crystal & symmetry & case & theory & remark & isotropic ²⁹Si hyperfine parameter A_iso [MHz] & axial component b of the ²⁹Si hyperfine tensor (A∥ = a + 2b) [MHz] \\
\hline
diamond cubic Si & Fd-3m & Ge on Si's site next to N on Si's site, charge 0, spin 1/2, about C3v symmetry, nucleus: Si with 4 Si at 2.35 to 2.36 Å, 7.8 Å from the atom with the most spin, mean of 3 alike & DD-PBE0 on HSE06 geometries & sensitive to the k-mesh; rough, as it's sensitive to the k-mesh; the isotropic part lacks core polarization & -6.10 & -0.26 \\